We ran LAK on r2SCAN geometries on an O atom (bonded to 2 In, 1 Ga and 1 Zn at 1.90 to 2.33 Å) in low-density a-InGaZnO₄ model with ρ = 5.53 g·cm⁻³ (sample 2, generated by quenching, no defect introduced) (remark: such values missed their lab check; a learned potential made the glass) and found that its ¹⁷O quadrupole coupling C_Q (eQV_zz/h) is 2.62 MHz.